1. B hopping along Si⁰-Ge(for Si³⁺)-O at a Si(110)/SiO2 interface, model A (entry 1: Si-Si 2.33 Å, Si-O-Si 125°): PET-MAD (a learned potential) reaction energy of the hop -1.52 eV, migration barrier 1.37 eV